Crystal & Symmetry & System & Theory & Remark & Result \\
\hline
HfS$_{2}$Se$_{2}$Sn & Pm & 2D sheet, 2-layer stack & LAK & doubtful & electron work function 6.00 eV \\
theta-TaN & P-6m2 & - & BLYP & - & near-Fermi-level density of states (DOS, window half-width ≈ 0.4 eV) 0.059 states/eV per atom \\
Cr$_{2}$FeO$_{4}$ & Fd$\bar{3}$m & neutral lithium interstitial defect, 28-atom supercell, referenced to the pure elements & r2SCAN+rVV10 & doubtful: it includes the strain energy of another functional's geometry & formation enthalpy 0.46 eV \\
GeHfSSe$_{3}$ & - & 2D sheet & DFT (PBE) & doubtful: the cell and its end members may not have kept one structure & enthalpy of mixing from the two-dimensional end members Ge$_{2}$Se$_{3}$S and Hf$_{2}$Se$_{3}$S of the same structure type 67.64 meV per atom \\
S$_{6}$TaTe$_{2}$W$_{3}$ & P3m1 & antimony on the tellurium site (next to 3 W), Sb doping level: 12.5% & DFT (r2SCAN) & doubtful & near-Fermi-level density of states (DOS, window half-width ≈ 0.4 eV) 0.324 states/eV per atom \\
AgGaO$_{2}$ & P3m1 & (11$\bar{2}$0) slab, 6.3 Å thin film & DFT (PBEsol) & - & average nearest-neighbor distance ⟨d$_{NN}$⟩ 1.932 angstrom; film thickness t from the outermost nuclear positions 5.136 angstrom; closest atom–atom distance 1.776 angstrom \\
InAl3Ga2N6 & Pm & - & DFT (PBE) & doubtful & orientationally averaged effective hole mass (harmonic average) 0.597 mₑ \\
Ba2SrCaTi4O12 & I4/mmm & - & DFT (PBE) & - & CBM effective mass 0.57 mₑ \\
TiTa3Nb2N6 & Pm & - & r2SCAN+rVV10 & - & near-Fermi-level density of states (DOS, window half-width ≈ 0.4 eV) 0.275 states/eV per atom \\
ordered Mo$_{0.5}$W$_{0.5}$Se$_{2}$ & - & 2D sheet & DFT (PBE) & - & ionization energy 5.12 eV \\
Ba$_{2}$O$_{12}$PbSrTi$_{4}$ & I4/mmm & - & DFT (PBEsol) & - & mean atomic volume 12.2 Å³ per atom \\
BaN$_{2}$ & C2/c & (010) slab, 4.4 Å thin film & DFT (PBEsol) & - & near-Fermi-level density of states (DOS, window half-width ≈ 0.2 eV) 0.547 states/eV per atom \\
potarite (HgPd) & - & (110) slab, 6.3 Å thin film & DFT-LDA & - & surface formation energy 1.17 J/m^2 \\
Al2O3 & - & (100) film, about 12 Å thick, with In for the outermost Al & DFT (PBEsol) & - & ionization energy 6.61 eV \\
Ag$_{2}$NaS$_{4}$Sb & I$\bar{4}$2m & (100) slab, 9.1 Å thin film & DFT-LDA & - & calculated VBM–CBM gap 0.99 eV \\
MgHgZn2S4 & Pm & - & DFT (PBEsol) & - & mean atomic volume 21.5 Å³ per atom \\